Simulation summary

[DFT-PBEsol] MnFe2Si (manganese iron silicide) (Fm-3m, no. 225), +0.8% biaxial strain parallel to (110) (remark: without LO-TO splitting): top zone-centre optical mode = 355 cm^-1
[DFT-r2SCAN] AgCu2SbTe4 (I-42m, no. 121) (remark: without LO-TO splitting): top zone-centre optical mode = 172 cm^-1
[DFT-PBEsol] Ti6In2O (titanium indium oxide) (P-3m1, no. 164) (remark: without LO-TO splitting): top zone-centre optical mode = 477 cm^-1
[GAM] intermetallic VGa (Cmcm, no. 63), +1.5% biaxial strain parallel to (001) (remark: without LO-TO splitting): top zone-centre optical mode = 323 cm^-1
[DFT-PBEsol] Ta2WMoP4 (tantalum tungsten molybdenum phosphide) (Amm2, no. 38) (remark: without LO-TO splitting): top zone-centre optical mode = 440 cm^-1
[MACE-MPA-0 (machine-learned potential)] HfPtSi (hafnium platinum silicide) (Imm2, no. 44) (remark: without LO-TO splitting): top zone-centre optical mode = 387 cm^-1
[MACE-MPA-0 (machine-learned potential)] MgZnCdBeSe4 (I-4, no. 82) (remark: without LO-TO splitting): top zone-centre optical mode = 449 cm^-1
[DFT-PBEsol] antiperovskite Mg3NAs (Pm-3m), at 10 GPa (remark: without LO-TO splitting): top zone-centre optical mode = 651 cm^-1